When Te–Sn in 2.7 µm of silicon, doped to 2e14 cm⁻³ is calculated with PBE plus HSE06's difference at one k-point, with HSE06 band edges, the energy of the first level measured from the valence-band edge is 0.672 eV and the energy distance from the last level up to the conduction band is 0.193 eV.

When Cs2CdS2 in I4/mmm is calculated with r²SCAN+rVV10, the ΔEf is -1.05 eV atom⁻¹.